First-principles data

crystal  space group  case  method  result
FeGe2  I4/mcm  Sb substituting for Fe, 1 in 8  HSE  density of states within about 0.4 eV of the Fermi level 0.293 states/eV per atom; spin polarisation near the Fermi level 11.49 %; net spin moment of the cell 16.05 μB; largest spin moment on one atom 2.929 μB
In3AlN3As  Pm  neutral In-on-As antisite, 32-atom cell  HSE  density of states within about 0.4 eV of the Fermi level 0.032 states/eV per atom
Ti3CoS6  R-3  -  GGA-PBEsol  density of states within about 0.4 eV of the Fermi level 0.464 states/eV per atom
monoclinic AsS  C2/m  -  LDA  density of states within about 0.4 eV of the Fermi level 0.139 states/eV per atom